Calculated properties

HSE06 run on Si2N2O on Si(001), Si dangling bond (backed by three Si, a centre of the Pb family) near the interface, 0.8 Å into the Si from interface 1, total charge 0, reaction: Si• + H2O → Si-OH + H (remark: one path at one site in one model; the bonds that change differ from those named; the released atom ends up bonded, not free; not checked against measurements) finished: ETS − E(DB⁰) − E(H2O, gas) = 1.23 eV
r²SCAN run on Si DB backed by three C atoms near the 4H-SiC(0001)/Al2O3 interface, 0.8 Å into the 4H-SiC from interface 1, the Si face, (0001), of 4H-SiC against Al2O3, total charge 0, reaction: Si• + H2O → Si-OH + H (remark: one path at one site in one model; an end point may not be fully relaxed; more than one step, with one saddle converged; not checked against measurements) finished: ETS − E(DB⁰) − E(H2O, gas) = 0.09 eV
LC-ωPBE run on dangling bond on an As atom back-bonded to one As, one Ga and one In, near the interface between Al2O3 and In0.5Ga0.5As(001) terminated by As, 1.4 Å into the In0.5Ga0.5As from interface 2, the lower As-terminated (001) face of In0.5Ga0.5As against Al2O3, total charge 0, reaction: among the atoms of As• + H2O, a step that breaks O-H and forms As-H (remark: one path at one site in one model; a more direct path may be much lower; not checked against measurements) finished: ETS − E(DB⁰) − E(H2O, gas) = -0.59 eV
RPBE run on silicon dangling bond with two N neighbors and one O neighbor, near the interface between Si(001) and Si4O5N2, 1.9 Å into the amorphous Si4O5N2 from interface 1, total charge 0, reaction: Si• + H2O → Si-OH + H (remark: one path at one site in one model; an end point may not be fully relaxed; more than one step, with one saddle converged; not checked against measurements) finished: ETS − E(DB⁰) − E(H2O, gas) = 0.76 eV
r2SCAN+rVV10 run on threefold-coordinated Si with two C and one N neighbours and an unpaired dangling bond, near the nitrided SiO2/4H-SiC(11-20) interface, 0.6 Å into the 4H-SiC from interface 1, total charge 0, reaction: Si• + H2O → Si-OH + H (remark: one path at one site in one model; an end point may not be fully relaxed; more than one step, with one saddle converged; not checked against measurements) finished: ETS − E(DB⁰) − E(H2O, gas) = 0.64 eV
LC-ωPBE run on trivalent Ge center back-bonded to two Ge atoms and one O atom near the Ge(001)/SiO2 interface, 0.6 Å into the Ge from interface 1, total charge 0, reaction: Ge• + H2O → Ge-OH + H (remark: one path at one site in one model; the bonds that change differ from those named; the released atom ends up bonded, not free; an end point may not be fully relaxed; not checked against measurements) finished: ETS − E(DB⁰) − E(H2O, gas) = 1.17 eV, energy of the final state with respect to the neutral dangling bond plus free H2O = 0.54 eV
HISS run on trivalent Si center back-bonded to two Si atoms and one O atom near the Si(001)/SiO2 interface, 1.2 Å into the Si from interface 1, total charge 0, reaction: Si• + H2O → Si-OH + H (remark: one path at one site in one model; the released atom ends up bonded, not free; an end point may not be fully relaxed; more than one step, with one saddle converged; not checked against measurements) finished: ETS − E(DB⁰) − E(H2O, gas) = 0.53 eV
HISS run on a Si dangling bond (backed by two Si and one O) near the interface of HfO2/SiO2 on Si(001), 0.6 Å into the Si from interface 1, the upper (001) face of Si against SiO2, total charge 0, reaction: Si• + H2O → Si-OH + H (remark: one path at one site in one model; the released atom ends up bonded, not free; an end point may not be fully relaxed; not checked against measurements) finished: ETS − E(DB⁰) − E(H2O, gas) = 0.71 eV
HISS run on Ga dangling bond back-bonded to three N atoms near the interface of SiO2 on the polar faces of GaN, 0.7 Å into the GaN from interface 1, the Ga face, (0001), of GaN against SiO2, total charge 0, reaction: Ga• + H2O → Ga-OH + H (remark: one path at one site in one model; the dangling bond's spin starts on another atom; the released atom ends up bonded, not free; more than one step, with one saddle converged; not checked against measurements) finished: ETS − E(DB⁰) − E(H2O, gas) = 0.57 eV
HISS run on near-interfacial In DB backed by one O and two P in the Al2O3/InP(001) heterostructure (In-terminated substrate), 0.4 Å into the InP from interface 2, the lower cation-terminated (001) face of InP against Al2O3, total charge 0, reaction: In• + H2O → In-OH + H (remark: one path at one site in one model; the released atom ends up bonded, not free; not checked against measurements) finished: ETS − E(DB⁰) − E(H2O, gas) = 1.07 eV
RPBE run on trivalent Si center back-bonded to two Si atoms and one O atom near the Si(001)/Al2O3 interface, 0.6 Å into the Si from interface 1, the upper (001) face of Si against Al2O3, total charge 0, reaction: Si• + H2O → Si-OH + H (remark: one path at one site in one model; the released atom ends up bonded, not free; an end point may not be fully relaxed; more than one step, with one saddle converged; not checked against measurements) finished: ETS − E(DB⁰) − E(H2O, gas) = 0.73 eV
HISS run on threefold-coordinated Si atom bonded to two O and one Si near the interface of SiO2 on Si0.75Ge0.25(110) strained to the in-plane lattice constant of Si, 1.4 Å into the amorphous SiO2 from interface 1, total charge 0, reaction: Si• + H2O → Si-OH + H (remark: one path at one site in one model; the released atom ends up bonded, not free; an end point may not be fully relaxed; more than one step, with one saddle converged; not checked against measurements) finished: ETS − E(DB⁰) − E(H2O, gas) = 0.43 eV
HISS run on Si dangling bond with two Ge back bonds and one O back bond near the interface between a HfO2/SiO2 stack and Si0.75Ge0.25(001) strained to the Si lattice constant, 0.4 Å into the Si0.75Ge0.25 from interface 4, the lower (001) face of Si0.75Ge0.25 against SiO2, total charge 0, reaction: Si• + H2O → Si-OH + H (remark: one path at one site in one model; the released atom ends up bonded, not free; more than one step, with one saddle converged; not checked against measurements) finished: ETS − E(DB⁰) − E(H2O, gas) = 0.66 eV
HISS run on dangling bond of Si3≡Si• type near the Si(001)/HfO2 interface, 0.6 Å into the Si from interface 1, the upper (001) face of Si against HfO2, total charge 0, reaction: Si• + H2O → Si-OH + H (remark: one path at one site in one model; the released atom ends up bonded, not free; an end point may not be fully relaxed; more than one step, with one saddle converged; not checked against measurements) finished: ETS − E(DB⁰) − E(H2O, gas) = 1.51 eV